Q: What does r2SCAN with HSE06 band edges give for Cr substituting for Ga in digallium trisulfide (space group Imm2, no. 44)?
A: The emission width at 300 K (hole capture at charge -1) is 0.35 eV.

Task: estimate the r2SCAN with HSE06 band edges result for a La-on-Ba antisite defect in Ba₂LaNbO₆ (space group C2/m, no. 12) (remark: further charges may be stable).
Answer: emission width at 300 K (hole capture at charge 0) 0.63 eV

Task: estimate the r2SCAN with HSE06 band edges result for a Ga-on-Sc antisite defect in orthorhombic Sr₂ScGaO₅.
Answer: emission width at 300 K (electron capture at charge +1) 0.70 eV

Q: What does r2SCAN with HSE06 band edges give for W on Ta's site in Sr2CoTaO6 (space group Fm-3m) (remark: further charges may be stable)?
A: The emission width at 300 K (hole capture at charge 0) is 0.60 eV.